Simulation summary

the strontium lutetium oxide Sr2Lu2O5 in Cmcm, orthorhombic was studied in HSE06, where its mean atomic volume equals 14.9 Å^3/atom.
the barium cobalt niobium oxide Ba2CoNbO6 in C2/c, monoclinic was studied in r2SCAN+U, where its mean atomic volume equals 13.3 Å^3/atom.
He2CoFeF6 in P4/mmm, tetragonal was studied in r2SCAN+U, where its mean atomic volume equals 11.3 Å^3/atom.
HP2O2F3 in P-1, triclinic was studied in r2SCAN+D4, where its mean atomic volume equals 14.6 Å^3/atom.
the thallium gold sulfide TlAuS2 in C2/c, monoclinic was studied in r2SCAN, where its mean atomic volume equals 28.4 Å^3/atom.
Ba4MgHgP4 in Cm was studied in r2SCAN+rVV10, where its mean atomic volume equals 30.3 Å^3/atom.
the potassium strontium palladium germanide KSrPd2Ge2 in P21, monoclinic was studied in r2SCAN, where its mean atomic volume equals 25.0 Å^3/atom.
Na2CuAs in P63/mmc was studied in r2SCAN+rVV10, where its mean atomic volume equals 19.2 Å^3/atom.